DFT results

the reaction in which water breaks the Si-F bond of aqueous Si(OH)₃-F (2 additional explicit water molecules, pure water, associative mechanism) was studied in ωB97M-V/SMD//B3LYP-D4 (remark: this method missed its lab check), where its electronic energy ΔE of the prereaction complex referenced to the free reactants equals -48.4 kJ/mol, its electronic energy of the Si–O bond-forming first transition state with respect to the separated reactants equals -24.1 kJ/mol, its electronic energy of INT1 (adduct) relative to the isolated reactants equals -32.0 kJ/mol, its electronic energy ΔE of the second TS (transfer of 2 H) measured from the separated reactants equals 0.6 kJ/mol, its electronic energy of the second intermediate (adduct) relative to the isolated reactants equals -1.5 kJ/mol and its electronic energy of the third transition state relative to the separated reactants, Si-F breaks and 2 H transfers equals 16.5 kJ/mol.